DFT results

Compound & Case & Functional & Remark & Internal C-H bond length of the adsorbate [Å] & Carbon–carbon bond length in the adsorbate [Å] \\
\hline
CH2CCH2 adsorbed on Ni-terminated δ-Ni2Si(100) (axes b < a < c) precovered with 8.6 SiCl per nm² & surface cell area 1.05 nm² & rev-vdW-DF2 & the layer has a lower arrangement that the search missed & 1.09 & 1.31 \\